Relaxed structures from a DFT study of interstitial Co at the perfect 60° dislocation in Si (Fd-3m)

They can include metastable forms and reference structures, such as a clean host or a free molecule. Learned potentials proposed many of the starting structures, and made any amorphous part.

The defect in the dipole's cell (CoSi576, charge +1, net moment 0.5 μB), relaxed in r2SCAN:
577
Lattice="18.2425 -18.9558 -1.0481 21.6862 18.9558 0.6063 0 0 15.3992" pbc="T T T"
Si 23.827 -0.403 -0.189
Si 25.969 0.438 -0.205
Si 17.625 -2.757 -0.065
Si 19.83 -16.199 0.017
Si 22.113 -15.402 0.027
Si 20.049 -6.719 0.049
Si 22.261 -5.924 0.047
Si 15.473 -3.592 0.004
Si 22.104 -3.559 -0.037
Si 24.313 -2.741 -0.018
Si 15.489 -15.424 0.073
Si 15.642 -13.073 0.141
Si 22.278 -13.033 0.074
Si 24.551 -12.271 0.113
Si 17.848 -12.244 0.092
Si 17.893 -9.885 0.109
Si 24.595 -9.876 0.108
Si 20.104 -9.082 0.082
Si 13.498 -6.825 0.148
Si 26.841 -6.652 0.12
Si 15.641 -5.943 0.086
Si 29.091 -3.311 0.135
Si 11.294 -3.173 0.143
Si 13.54 -9.141 0.179
Si 26.851 -9.077 0.166
Si 29.094 -5.764 0.183
Si 11.341 -9.873 0.35
Si 31.532 -2.644 0.348
Si 10.887 -0.925 0.33
Si 32.225 -0.336 0.447
Si 9.127 -6.143 0.483
Si 38.774 -0.415 0.505
Si 34.493 0.403 0.519
Si 6.914 -6.793 0.605
Si 9.141 -3.857 0.592
Si 34.958 2.736 0.743
Si 4.987 -2.75 0.759
Si 30.812 3.829 0.897
Si 33.027 6.78 0.888
Si 5.426 -0.413 0.971
Si 7.701 0.31 1.04
Si 1.131 0.416 0.971
Si 30.818 6.116 1.002
Si 29.051 0.907 1.15
Si 8.4 2.618 1.134
Si 28.603 9.856 1.139
Si 28.651 3.157 1.329
Si 10.842 3.289 1.341
Si 10.842 5.742 1.296
Si 26.444 6.816 1.329
Si 13.087 9.057 1.313
Si 26.4 9.134 1.305
Si 24.299 13.07 1.348
Si 17.679 5.911 1.431
Si 24.3 5.935 1.393
Si 13.095 6.632 1.359
Si 19.891 6.711 1.43
Si 19.836 9.076 1.399
Si 15.343 9.859 1.372
Si 22.047 9.881 1.374
Si 22.091 12.242 1.394
Si 15.386 12.254 1.368
Si 17.657 13.029 1.406
Si 24.451 15.422 1.421
Si 15.624 2.727 1.494
Si 22.315 2.748 1.538
Si 17.835 3.546 1.513
Si 24.468 3.581 1.47
Si 17.815 15.402 1.452
Si 20.104 16.195 1.471
Si 13.973 -0.454 1.672
Si 20.538 -0.412 1.721
Si 27.185 -0.299 1.745
Si 16.113 0.39 1.66
Si 22.716 0.404 1.726
Si 18.753 -3.565 1.877
Si 25.541 -3.501 1.939
Si 14.373 -2.802 1.923
Si 20.939 -2.759 1.865
Si 16.523 -16.234 1.978
Si 18.759 -15.397 1.95
Si 18.933 -13.036 2.006
Si 21.171 -12.237 1.999
Si 21.221 -9.868 2.007
Si 16.797 -9.093 2.038
Si 23.459 -9.081 2.022
Si 16.737 -6.739 2.011
Si 23.419 -6.7 1.983
Si 18.922 -5.925 1.966
Si 25.653 -5.886 2.02
Si 12.358 -3.902 2.049
Si 27.783 -2.613 1.995
Si 14.578 -12.257 2.072
Si 14.613 -9.92 2.099
Si 27.974 -9.924 2.11
Si 30.227 -6.625 2.133
Si 12.433 -6.183 2.124
Si 32.516 -5.887 2.242
Si 10.237 -9.161 2.312
Si 32.631 -3.501 2.282
Si 34.976 -2.762 2.346
Si 31.167 0.699 2.273
Si 10.228 -6.861 2.371
Si 35.494 -0.431 2.437
Si 8.122 -2.951 2.55
Si 37.761 0.386 2.457
Si 5.866 -5.972 2.555
Si 5.937 -3.644 2.654
Si 33.96 3.614 2.681
Si 10.841 -0.892 2.776
Si 31.76 2.922 2.769
Si 34.06 5.945 2.781
Si 2.173 -0.395 2.9
Si 4.466 0.405 2.938
Si 8.562 -0.668 2.96
Si 4.956 2.741 2.998
Si 29.725 6.817 2.979
Si 29.701 9.12 3.04
Si 7.301 3.463 3.062
Si 7.422 5.855 3.094
Si 27.553 6.05 3.238
Si 9.71 6.596 3.197
Si 11.962 9.898 3.219
Si 25.31 9.936 3.223
Si 12.15 2.625 3.321
Si 14.288 5.876 3.304
Si 16.523 6.69 3.343
Si 23.195 6.728 3.317
Si 16.482 9.069 3.306
Si 23.137 9.084 3.294
Si 18.719 9.864 3.323
Si 18.766 12.236 3.332
Si 25.342 12.262 3.259
Si 21.007 13.035 3.329
Si 25.565 2.793 3.414
Si 14.398 3.494 3.383
Si 21.182 3.558 3.444
Si 27.651 3.727 3.354
Si 21.01 5.918 3.361
Si 21.177 15.397 3.39
Si 23.423 16.222 3.373
Si 12.689 0.308 3.501
Si 18.997 2.749 3.459
Si 17.22 -0.42 3.626
Si 19.385 0.401 3.617
Si 23.919 -0.393 3.673
Si 26.086 0.481 3.668
Si 15.484 -3.598 3.849
Si 22.106 -3.554 3.811
Si 17.633 -2.763 3.791
Si 24.322 -2.741 3.833
Si 19.824 -16.196 3.864
Si 15.466 -15.427 3.907
Si 22.106 -15.396 3.873
Si 22.275 -13.029 3.922
Si 17.843 -12.248 3.938
Si 20.103 -9.083 3.93
Si 20.049 -6.717 3.895
Si 15.64 -5.952 3.94
Si 22.263 -5.922 3.894
Si 11.216 -2.992 3.856
Si 15.633 -13.072 3.977
Si 24.547 -12.268 3.959
Si 17.89 -9.887 3.956
Si 24.593 -9.875 3.956
Si 26.849 -9.079 4.014
Si 26.837 -6.654 3.968
Si 29.087 -5.769 4.028
Si 29.075 -3.32 3.976
Si 13.544 -9.178 4.055
Si 13.51 -6.868 4.05
Si 11.341 -9.907 4.203
Si 31.497 -2.651 4.189
Si 32.048 -0.314 4.223
Si 9.135 -6.094 4.321
Si 34.385 0.412 4.318
Si 9.132 -3.797 4.417
Si 38.786 -0.425 4.376
Si 6.925 -6.768 4.451
Si 5.011 -2.751 4.625
Si 34.926 2.732 4.575
Si 33.021 6.739 4.743
Si 1.119 0.42 4.824
Si 30.822 3.769 4.781
Si 5.526 -0.425 4.86
Si 30.811 6.068 4.869
Si 7.872 0.289 4.977
Si 8.434 2.624 4.995
Si 28.607 9.876 4.992
Si 10.848 5.746 5.149
Si 26.428 6.862 5.125
Si 26.395 9.17 5.127
Si 10.858 3.296 5.2
Si 24.3 5.943 5.238
Si 13.099 6.633 5.209
Si 13.088 9.057 5.163
Si 15.345 9.855 5.223
Si 22.048 9.881 5.226
Si 15.389 12.246 5.221
Si 22.092 12.244 5.248
Si 24.305 13.064 5.21
Si 15.614 2.726 5.341
Si 28.723 2.991 5.304
Si 24.458 3.587 5.327
Si 17.676 5.908 5.282
Si 19.889 6.708 5.282
Si 19.835 9.076 5.25
Si 17.66 13.018 5.263
Si 17.821 15.387 5.317
Si 24.466 15.42 5.285
Si 20.105 16.188 5.328
Si 22.308 2.754 5.383
Si 17.831 3.54 5.364
Si 13.842 -0.499 5.495
Si 16.01 0.378 5.495
Si 22.711 0.409 5.542
Si 20.547 -0.413 5.552
Si 18.757 -3.568 5.729
Si 20.942 -2.76 5.714
Si 27.232 -0.333 5.657
Si 16.511 -16.225 5.816
Si 18.754 -15.398 5.796
Si 21.169 -12.239 5.849
Si 23.414 -6.706 5.834
Si 18.93 -5.927 5.816
Si 12.286 -3.735 5.811
Si 25.535 -3.513 5.792
Si 14.375 -2.807 5.76
Si 18.929 -13.037 5.854
Si 14.595 -12.271 5.925
Si 21.218 -9.87 5.856
Si 16.802 -9.092 5.888
Si 23.457 -9.086 5.872
Si 16.745 -6.737 5.861
Si 12.385 -6.06 5.938
Si 25.649 -5.895 5.872
Si 27.782 -2.649 5.853
Si 14.629 -9.945 5.957
Si 27.973 -9.922 5.959
Si 30.223 -6.624 5.981
Si 10.241 -9.145 6.147
Si 32.511 -5.885 6.085
Si 32.619 -3.498 6.126
Si 10.22 -6.842 6.208
Si 34.958 -2.763 6.195
Si 35.425 -0.423 6.245
Si 37.723 0.396 6.296
Si 31.373 0.624 6.259
Si 29.082 0.882 6.339
Si 5.882 -5.964 6.41
Si 8.182 -2.95 6.424
Si 5.98 -3.633 6.517
Si 34.004 3.609 6.554
Si 34.078 5.94 6.638
Si 2.158 -0.392 6.734
Si 4.43 0.416 6.75
Si 31.82 2.906 6.652
Si 4.953 2.746 6.838
Si 29.723 6.819 6.83
Si 8.763 -0.725 6.918
Si 7.3 3.478 6.901
Si 7.42 5.864 6.938
Si 29.71 9.125 6.886
Si 9.709 6.602 7.045
Si 27.584 3.9 7.12
Si 27.505 6.178 7.052
Si 23.142 9.085 7.145
Si 11.961 9.899 7.068
Si 25.327 9.909 7.086
Si 25.36 12.247 7.117
Si 12.153 2.594 7.18
Si 14.395 3.483 7.236
Si 14.284 5.867 7.157
Si 21.017 5.916 7.212
Si 16.519 6.684 7.194
Si 23.203 6.731 7.168
Si 16.48 9.063 7.157
Si 18.716 9.858 7.175
Si 18.765 12.228 7.187
Si 21.003 13.031 7.183
Si 21.171 15.394 7.245
Si 23.41 16.226 7.218
Si 19 2.748 7.31
Si 25.572 2.791 7.252
Si 21.186 3.555 7.298
Si 17.22 -0.416 7.443
Si 12.751 0.28 7.424
Si 23.812 -0.404 7.508
Si 19.398 0.4 7.45
Si 25.951 0.436 7.487
Si 17.625 -2.758 7.635
Si 19.826 -16.198 7.711
Si 22.11 -15.403 7.722
Si 20.05 -6.716 7.748
Si 22.261 -5.923 7.746
Si 15.473 -3.593 7.703
Si 22.103 -3.558 7.661
Si 24.311 -2.74 7.68
Si 15.513 -15.401 7.769
Si 15.651 -13.056 7.837
Si 22.276 -13.033 7.771
Si 24.549 -12.273 7.811
Si 17.855 -12.235 7.789
Si 17.896 -9.878 7.807
Si 24.593 -9.879 7.807
Si 20.107 -9.079 7.781
Si 13.498 -6.828 7.845
Si 26.836 -6.659 7.819
Si 15.641 -5.945 7.784
Si 29.082 -3.328 7.835
Si 11.294 -3.174 7.842
Si 13.541 -9.146 7.875
Si 26.848 -9.082 7.865
Si 29.086 -5.775 7.882
Si 11.341 -9.879 8.045
Si 10.888 -0.926 8.029
Si 31.513 -2.674 8.056
Si 9.127 -6.142 8.182
Si 32.175 -0.388 8.194
Si 38.771 -0.41 8.221
Si 34.492 0.424 8.209
Si 6.914 -6.792 8.306
Si 9.141 -3.857 8.291
Si 34.994 2.75 8.447
Si 4.987 -2.749 8.459
Si 30.839 3.78 8.637
Si 33.029 6.772 8.578
Si 5.428 -0.413 8.671
Si 7.703 0.31 8.74
Si 1.13 0.416 8.677
Si 30.83 6.08 8.717
Si 28.96 0.944 8.753
Si 8.399 2.618 8.834
Si 28.602 9.857 8.842
Si 28.647 3.189 9.033
Si 10.842 3.288 9.04
Si 10.841 5.74 8.995
Si 26.445 6.813 9.035
Si 13.086 9.054 9.012
Si 26.4 9.132 9.008
Si 24.299 13.068 9.049
Si 17.679 5.911 9.131
Si 24.3 5.935 9.094
Si 13.095 6.63 9.058
Si 19.891 6.709 9.129
Si 19.836 9.074 9.099
Si 15.342 9.855 9.071
Si 22.047 9.879 9.075
Si 15.385 12.248 9.068
Si 22.092 12.24 9.096
Si 17.656 13.023 9.112
Si 24.453 15.42 9.122
Si 15.624 2.726 9.193
Si 22.316 2.748 9.24
Si 17.835 3.546 9.213
Si 24.47 3.582 9.172
Si 17.814 15.395 9.169
Si 20.1 16.199 9.181
Si 13.974 -0.454 9.371
Si 20.539 -0.411 9.423
Si 27.162 -0.309 9.438
Si 16.114 0.39 9.36
Si 22.718 0.405 9.43
Si 18.774 -15.385 9.648
Si 18.754 -3.563 9.576
Si 25.539 -3.501 9.638
Si 14.373 -2.803 9.622
Si 20.94 -2.758 9.565
Si 16.54 -16.204 9.679
Si 18.94 -13.025 9.705
Si 21.177 -12.232 9.697
Si 21.224 -9.864 9.706
Si 16.799 -9.09 9.737
Si 23.461 -9.079 9.721
Si 16.738 -6.737 9.71
Si 23.419 -6.699 9.683
Si 18.923 -5.923 9.665
Si 25.652 -5.887 9.719
Si 12.359 -3.903 9.747
Si 27.78 -2.619 9.693
Si 14.582 -12.253 9.771
Si 14.613 -9.917 9.797
Si 27.971 -9.929 9.809
Si 30.22 -6.635 9.832
Si 12.434 -6.185 9.822
Si 32.51 -5.902 9.942
Si 10.238 -9.162 10.007
Si 32.619 -3.523 9.984
Si 30.935 0.594 9.991
Si 10.229 -6.863 10.069
Si 34.953 -2.761 10.051
Si 35.474 -0.428 10.143
Co 33.201 0.789 10.126
Si 8.123 -2.95 10.249
Si 37.744 0.427 10.155
Si 5.865 -5.969 10.253
Si 5.937 -3.641 10.353
Si 33.993 3.613 10.392
Si 10.842 -0.893 10.475
Si 31.81 2.813 10.492
Si 34.059 5.951 10.473
Si 2.178 -0.395 10.6
Si 4.469 0.405 10.638
Si 8.564 -0.668 10.66
Si 4.953 2.741 10.696
Si 29.729 6.811 10.677
Si 29.704 9.116 10.739
Si 7.299 3.463 10.76
Si 7.42 5.853 10.793
Si 27.559 6.041 10.943
Si 9.708 6.594 10.896
Si 11.959 9.892 10.918
Si 25.31 9.933 10.925
Si 12.15 2.625 11.021
Si 14.287 5.875 11.004
Si 16.522 6.689 11.043
Si 23.195 6.726 11.017
Si 16.481 9.068 11.007
Si 23.137 9.082 10.994
Si 18.719 9.86 11.023
Si 18.767 12.23 11.033
Si 25.343 12.26 10.96
Si 21.007 13.032 11.03
Si 25.567 2.794 11.116
Si 14.398 3.493 11.082
Si 21.182 3.557 11.145
Si 27.659 3.716 11.074
Si 21.009 5.917 11.061
Si 21.18 15.395 11.091
Si 23.425 16.222 11.073
Si 12.689 0.307 11.2
Si 18.997 2.748 11.159
Si 17.221 -0.42 11.327
Si 19.387 0.401 11.319
Si 23.93 -0.39 11.378
Si 26.099 0.486 11.377
Si 15.484 -3.597 11.548
Si 22.109 -3.549 11.511
Si 17.633 -2.763 11.491
Si 24.325 -2.738 11.534
Si 19.825 -16.195 11.564
Si 15.538 -15.359 11.62
Si 22.107 -15.396 11.573
Si 22.274 -13.029 11.622
Si 17.867 -12.22 11.639
Si 20.113 -9.071 11.63
Si 20.055 -6.708 11.595
Si 15.64 -5.952 11.64
Si 22.268 -5.916 11.594
Si 11.216 -2.993 11.555
Si 15.662 -13.022 11.682
Si 24.546 -12.269 11.659
Si 17.903 -9.866 11.657
Si 24.591 -9.878 11.656
Si 26.845 -9.084 11.714
Si 26.831 -6.663 11.667
Si 29.077 -5.783 11.727
Si 29.064 -3.34 11.674
Si 13.545 -9.178 11.756
Si 13.511 -6.868 11.75
Si 11.34 -9.905 11.9
Si 31.467 -2.674 11.877
Si 31.976 -0.352 11.855
Si 9.136 -6.096 12.02
Si 34.443 0.55 12.03
Si 6.924 -6.764 12.147
Si 9.133 -3.798 12.116
Si 38.779 -0.416 12.06
Si 5.012 -2.75 12.324
Si 35.021 2.832 12.303
Si 33.021 6.742 12.438
Si 1.116 0.422 12.516
Si 30.844 3.743 12.466
Si 5.529 -0.424 12.56
Si 30.817 6.049 12.557
Si 7.873 0.289 12.677
Si 8.432 2.624 12.694
Si 28.605 9.882 12.684
Si 10.847 5.745 12.849
Si 26.432 6.854 12.829
Si 26.396 9.165 12.828
Si 10.857 3.296 12.899
Si 24.301 5.941 12.938
Si 13.098 6.632 12.909
Si 13.087 9.055 12.864
Si 15.344 9.853 12.924
Si 22.048 9.879 12.926
Si 15.387 12.244 12.922
Si 22.094 12.242 12.946
Si 24.305 13.064 12.909
Si 15.613 2.726 13.041
Si 28.746 2.965 13.018
Si 24.457 3.585 13.027
Si 17.675 5.908 12.982
Si 19.889 6.707 12.982
Si 19.836 9.073 12.95
Si 17.658 13.017 12.96
Si 17.819 15.385 13.007
Si 24.468 15.42 12.984
Si 20.101 16.194 13.02
Si 22.307 2.753 13.083
Si 17.83 3.54 13.063
Si 13.841 -0.5 13.195
Si 16.009 0.378 13.195
Si 22.718 0.409 13.245
Si 20.552 -0.412 13.253
Si 18.759 -3.566 13.43
Si 20.944 -2.758 13.415
Si 27.261 -0.324 13.369
Si 16.525 -16.222 13.526
Si 18.764 -15.397 13.503
Si 23.416 -6.704 13.535
Si 18.932 -5.924 13.516
Si 12.286 -3.735 13.51
Si 25.538 -3.51 13.493
Si 14.375 -2.807 13.46
Si 18.933 -13.034 13.557
Si 14.602 -12.258 13.632
Si 21.172 -12.238 13.551
Si 21.22 -9.868 13.557
Si 16.806 -9.085 13.59
Si 23.458 -9.084 13.573
Si 16.747 -6.732 13.562
Si 12.385 -6.059 13.638
Si 25.65 -5.894 13.573
Si 27.785 -2.647 13.552
Si 14.632 -9.935 13.661
Si 27.973 -9.921 13.659
Si 30.222 -6.623 13.68
Si 10.241 -9.146 13.847
Si 32.51 -5.88 13.786
Si 32.617 -3.49 13.813
Si 10.22 -6.843 13.908
Si 34.955 -2.752 13.873
Si 35.42 -0.409 13.932
Si 31.398 0.634 13.905
Si 37.723 0.402 13.977
Si 5.882 -5.964 14.108
Si 8.183 -2.951 14.124
Si 29.115 0.867 14.104
Si 5.98 -3.633 14.217
Si 31.842 2.917 14.343
Si 34.019 3.649 14.258
Si 34.079 5.97 14.343
Si 2.156 -0.391 14.428
Si 4.429 0.416 14.447
Si 4.953 2.746 14.539
Si 29.72 6.828 14.508
Si 8.762 -0.725 14.618
Si 7.299 3.478 14.601
Si 7.419 5.865 14.639
Si 29.707 9.132 14.575
Si 9.709 6.602 14.745
Si 27.592 3.881 14.82
Si 27.511 6.164 14.754
Si 23.142 9.085 14.844
Si 11.961 9.9 14.768
Si 25.327 9.911 14.784
Si 25.36 12.248 14.815
Si 12.152 2.594 14.88
Si 14.395 3.483 14.936
Si 14.284 5.868 14.857
Si 21.017 5.916 14.912
Si 16.519 6.684 14.894
Si 23.203 6.73 14.867
Si 16.48 9.064 14.857
Si 18.716 9.858 14.873
Si 18.765 12.228 14.883
Si 21.003 13.031 14.878
Si 21.171 15.394 14.935
Si 23.411 16.227 14.914
Si 18.999 2.748 15.009
Si 25.573 2.789 14.951
Si 21.185 3.555 14.998
Si 17.219 -0.415 15.142
Si 12.75 0.281 15.123
Si 19.398 0.401 15.149
